formula; system; theory; remark; result
Pnma Rh2Si(010) with 12.4 O atoms per nm², deposited at random and annealed; mean of 2 samples, 80 Å² surface cell; r2SCAN meta-GGA; some of the deposited atoms didn't stay; "mean interatomic distance of bonded Rh–O pairs linking added atoms and substrate 2.08 Å; mean interatomic distance of bonded Si–O pairs linking added atoms and substrate 1.66 Å"
O-covered fcc Rh(111), 8.0 O atoms nm⁻², random deposition followed by annealing; mean of 2 samples, 100 Å² surface cell; r2SCAN meta-GGA; -; mean interatomic distance of bonded Rh–O pairs linking added atoms and substrate 1.98 Å